Calculations on Hf2N (Pnnm) with DFT (r2SCAN) yield an elastic constant (C44) of 145 GPa, an elastic constant (C55) of 141 GPa and an elastic constant (C66) of 128 GPa. Calculations on Pd8Al17Si4 (I41/a) with DFT (r2SCAN) yield an elastic constant (C11) of 212 GPa, an elastic constant (C12) of 91.4 GPa, an elastic constant (C13) of 86.7 GPa, an elastic constant (C33) of 166 GPa, an elastic constant (C44) of 35.6 GPa and an elastic constant (C66) of 48.4 GPa. Calculations on Sr<sub>2</sub>Mn<sub>3</sub>As<sub>2</sub>O<sub>2</sub> (I4/mmm) with DFT (r2SCAN) yield an elastic constant (C11) of 157 GPa, an elastic constant (C12) of 51.2 GPa, an elastic constant (C13) of 33.7 GPa, an elastic constant (C33) of 97.7 GPa, an elastic constant (C44) of 49.1 GPa and an elastic constant (C66) of 62.8 GPa. Calculations on NH<sub>4</sub>ZrF<sub>5</sub>·H<sub>2</sub>O (P2<sub>1</sub>/c) with r²SCAN+rVV10 yield an elastic constant (C11) of 109 GPa, an elastic constant (C12) of 24.1 GPa, an elastic constant (C13) of 25.7 GPa, an elastic constant (C22) of 67.5 GPa, an elastic constant (C23) of 28.8 GPa and an elastic constant (C33) of 34.7 GPa. Calculations on TaMo<sub>15</sub> (Pm-3m) with DFT (r2SCAN) yield an elastic constant (C11) of 485 GPa, an elastic constant (C12) of 160 GPa and an elastic constant (C44) of 103 GPa. With DFT (r2SCAN), we obtain for YbPdZn (Pnma) an elastic constant (C44) of 42.6 GPa, an elastic constant (C55) of 26.2 GPa and an elastic constant (C66) of 25.3 GPa. With DFT (r2SCAN), we obtain for Na<sub>2</sub>BaCuV<sub>2</sub>O<sub>8</sub> (C2/c) an elastic constant (C46) of 5.8 GPa. Calculations on NaAuIn<sub>2</sub> (Cmcm) with DFT (r2SCAN) yield an elastic constant (C44) of 24.3 GPa, an elastic constant (C55) of 35.5 GPa and an elastic constant (C66) of 17.9 GPa. With DFT (r2SCAN), we obtain for Sr3Pd2Sn7 (Cmmm) an elastic constant (C44) of 20.5 GPa, an elastic constant (C55) of 28.8 GPa and an elastic constant (C66) of 25.9 GPa. With r²SCAN+rVV10, we obtain for tolbachite (CuCl<sub>2</sub>) (C2/m) an elastic constant (C11) of 31.2 GPa, an elastic constant (C12) of 14.2 GPa, an elastic constant (C13) of 8.0 GPa, an elastic constant (C22) of 130 GPa, an elastic constant (C23) of 10.4 GPa and an elastic constant (C33) of 26.4 GPa. Calculations on Sc3RhPd2 (P4/mmm) with DFT (r2SCAN) yield an elastic constant (C11) of 167 GPa, an elastic constant (C12) of 114 GPa, an elastic constant (C13) of 108 GPa, an elastic constant (C33) of 176 GPa, an elastic constant (C44) of 49.0 GPa and an elastic constant (C66) of 46.2 GPa. Calculations on HfCuGe (Pnma) with DFT (r2SCAN) yield an elastic constant (C44) of 102 GPa, an elastic constant (C55) of 75.8 GPa and an elastic constant (C66) of 92.0 GPa. Calculations on CsMoO<sub>2</sub>(NO<sub>3</sub>)<sub>3</sub> (C2) with DFT (r2SCAN) yield an elastic constant (C44) of 4.6 GPa, an elastic constant (C55) of 5.9 GPa, an elastic constant (C66) of 7.3 GPa, an elastic constant (C15) of -3.1 GPa, an elastic constant (C25) of 0.0 GPa and an elastic constant (C35) of -1.3 GPa. Calculations on C<sub>4</sub>H<sub>12</sub>AgNS<sub>5</sub> (Cc) with r²SCAN+rVV10 yield an elastic constant (C11) of 20.3 GPa, an elastic constant (C12) of 7.8 GPa, an elastic constant (C13) of 10.2 GPa, an elastic constant (C22) of 18.3 GPa, an elastic constant (C23) of 10.7 GPa and an elastic constant (C33) of 16.1 GPa. With r²SCAN+U, we obtain for MgFeP<sub>2</sub>O<sub>7</sub> (P-1) an elastic constant (C24) of 4.0 GPa, an elastic constant (C25) of 14.4 GPa, an elastic constant (C26) of 14.7 GPa, an elastic constant (C34) of 4.0 GPa, an elastic constant (C35) of 1.3 GPa and an elastic constant (C36) of -9.1 GPa. With DFT (r2SCAN), we obtain for Ti<sub>3</sub>GeC (Cmcm) an elastic constant (C11) of 267 GPa, an elastic constant (C12) of 130 GPa, an elastic constant (C13) of 118 GPa, an elastic constant (C22) of 224 GPa, an elastic constant (C23) of 92.4 GPa and an elastic constant (C33) of 348 GPa.